First-principles data

We ran DFT (r2SCAN) on interstitial B at the (110) twin boundary in MnP-type NiSi (most stable interstitial site, one solute atom per 0.68 nm²) (remark: not checked against measurements) and found that its segregation energy referenced to an interstitial site in bulk NiSi (negative values favor segregation) is -0.45 eV.